First-principles data

## BaSrMgZnN (Pmm2, orthorhombic), 2/2 superlattice
r²SCAN results
mean Sr–neighbor distance (2 nearest neighbors): 2.727 Å